polar orthorhombic (Pca21) HfO2 with Te on 12.5% of the cation sites, stress-free, one quasi-random Hf28Te4O64 cell, lowest unconstrained path found for polarization reversal in 32 formula units
functional: LDA
remark: not checked against measurements
switching barrier: 61.0 meV per formula unit

reduced-density amorphous InGaZnO4 (ρ = 5.24 g cm⁻³), O atom (bonded to 1 In, 2 Ga and 1 Zn at 1.89 to 2.42 Å), defect-free, quenched sample 2
functional: r²SCAN
remark: such values missed their lab check; a learned potential made the glass
quadrupole coupling C_Q of ¹⁷O: -2.66 MHz
field-gradient asymmetry η: 0.50

hcp Ru bicrystal interface, asymmetric 48° grain boundary, plane pair (-1 1 0 2)/(-1 1 0 0)
functional: r²SCAN
remark: not checked against measurements
grain boundary energy: 1.52 J/m²

monoclinic (P21/c) ZrO2 with Y on 6.25% and Ga on 6.25% of cation sites and compensating vacancies on 3.12% of O sites, stress-free, one quasi-random Zr28Y2Ga2O62 cell
functional: HSE
remark: not checked against measurements
mean optical permittivity: 4.36